Calculated properties

Calculations on RbSrPd4 (space group F-43m) (species: H2) with DFT (r2SCAN) yield an energy given off on taking up H2 of 1.43 eV per molecule and a mass that the first step takes up as H2 of 0.05 %.

Calculations on Dy5Pd2In (space group I4/mcm) (species: H2 O2) with DFT (r2SCAN) yield an energy given off on taking up H2 of 2.31 eV per molecule, a mass that the first step takes up as H2 of 0.35 %, an energy given off on taking up O2 of 12.86 eV per molecule and a mass that the first step takes up as O2 of 1.4 %.

With DFT (r2SCAN), we obtain for Ca5Pt2Sb (space group I4/mcm) (species: H2) an energy given off on taking up H2 of 1.83 eV per molecule and a mass that the first step takes up as H2 of 0.14 %.